Calculations on an ordered monolayer of the alcohol C10H5F17O (R-OH → RO* + H*, R = 1H,1H,2H,2H-perfluorodecyl, H* on a surface anion) on clean GaN(101̄0) surface (2.03 × 10¹⁴ molecules/cm², 1 per cell) with rev-vdW-DF2 (remark: this kind of calculation missed its lab check; such tilts were far too large) yield an inclination of the molecular tails to the surface normal of 63 deg.
Calculations on an ordered monolayer of the phosphonic acid C6H6F9O3P (R-PO(OH)2 → RPO3H* + H*, R = 1H,1H,2H,2H-perfluorohexyl, H* on a surface anion) on bare wurtzite ZnO(10-10) (1.99 molecules per nm², 1 per cell) with rev-vdW-DF2 (remark: this kind of calculation missed its lab check; such tilts were far too large) yield an inclination of the molecular tails to the surface normal of 92 deg.